Compound; Symmetry; Case; Method; Volume per atom [Å^3/atom]
FeB-type TiSi; Pnma; -; PET-OMAD-S (machine-learned potential); 14.5
HfN4Sc3; Cmmm; -; DFT-PBEsol; 11.2
Al2N3Sc; I-4m2; -1.5% uniaxial strain along [100]; PET-OMat-S (machine-learned potential); 11.8
B6NP5; P3m1; -; DFT-HSE06; 10.6